Crystal & Theory & Remark & Formation energy relative to CH4(g), NH3(g) and H2(g) [eV] \\
\hline
CH3C(CH)N/Mo(321) & optB88-vdW//rev-vdW-DF2 & the same calculation in rev-vdW-DF2 missed its lab check & 0.97 \\